First-principles data

According to SevenNet-0 (machine-learned potential), CN2Nb3Ru (space group No. 107) has a volume of 12.1 Å³/atom.
According to DFT (PBEsol), Hf3ZrO8 (space group P-42m) (-2% uniaxial strain along [001]) has a volume of 10.8 Å³/atom.